## Si(111) whose top-layer Si atoms each carry one H, etch step (*Si)2SiF2 + HF(g) + H2O(g) → (*Si)SiF3 + *SiH + H2O(g) (HF breaking the Si-Si back bond, with H2O as the proton's relay; once the site has reacted with 1 HF), 1.15 nm² surface cell
transition-state theory on HSE06-D3(BJ)//r2SCAN+rVV10 results
remark: r2SCAN+rVV10 missed its lab check on barriers; a lower path may exist
log10 of the rate constant of crossing the barrier in s⁻¹ (from the adsorbed state, 25 °C): -14.6
log10 of the rate constant of crossing the barrier in s⁻¹ (from the adsorbed state, 250 °C): -3.9
log10 of the rate constant of crossing the barrier in s⁻¹ (from the adsorbed state, 600 °C): 1.9

## Al-terminated θ-CuAl2(110) / 11 atomic planes of Ta-terminated rock-salt TaN(111) / Al-terminated θ-CuAl2(110) junction, bottom-to-top order, 3:7:3 commensurate interface supercell (surface cells per layer), max. strain 2.1%, layer-to-layer twist of close-packed rows 17°, then 17°
LAK + Landauer transport results
remark: the same calculation in r2SCAN missed its lab check on sharp joins of pure metals; an idealized interface; may not be converged; a lower structure may exist
specific resistance: 5.56 fΩ m²
mean electron reflection probability: 83.0 %
Landauer conductance per area: 0.1494 ×10¹⁵ S/m²